DFT results

oxygen vacancy (V_O) in the vicinity of the β-Ga₂O₃(010)/amorphous SiO₂ interface, layer: amorphous SiO₂, distance from interface 1: 3.1 Å, bonded atoms: 2 Si | HISS (remark: one site in one model; a nearby site is lower; a lower state of another sort isn't counted; the same calculation in HSE06 missed its lab check) | transition level above valence band of β-Ga2O3 (+2/0) 2.75 eV